| Compound | System | Method | Weight of I-centered 5p orbitals in the vertical-ionization hole orbital [%] | √⟨r²⟩ of the orbital emptied upon vertical ionization [Å] |
|---|---|---|---|---|
| gaseous V(NtBu)I3 | name: (tert-butylimido)triiodovanadium | ωB97M-V//ωB97X-D3(BJ) | 100 | 2.8 |